Simulation summary

| Formula | Space group | Case | Functional | Result |
|---|---|---|---|---|
| shandite-type Sn2Ni3S2 | R-3m | r2SCAN lattice parameters and atomic positions | r2SCAN | ballistic conductance per unit area across the (0001) plane 0.302 ×10¹⁵ S/m²; ballistic conductance per unit area across the (10-10) plane 0.433 ×10¹⁵ S/m²; ballistic conductance per unit area across the (11-20) plane 0.429 ×10¹⁵ S/m²; ballistic conductance per unit area across the (10-11) plane 0.417 ×10¹⁵ S/m² |
| Ni2La3B2N3 | I4/mmm | r2SCAN lattice parameters and atomic positions | HSE06 | ballistic conductance per unit area across the (001) plane 0.279 ×10¹⁵ S/m²; ballistic conductance per unit area across the (100) plane 0.592 ×10¹⁵ S/m²; ballistic conductance per unit area across the (110) plane 0.569 ×10¹⁵ S/m²; ballistic conductance per unit area across the (101) plane 0.583 ×10¹⁵ S/m²; ballistic conductance per unit area across the (111) plane 0.565 ×10¹⁵ S/m² |